DFT results

Task: estimate the DFT-LDA result for perovskite-type CaTiO₃ in which tin replaces 5 of the titanium atoms in 8 formula units (one quasi-random realization, no residual stress) (remark: not checked against measurements).
Answer: ΔE_f w.r.t. 0.375 CaTiO₃ + 0.625 CaSnO₃ (both perovskite) 39.8 meV per formula unit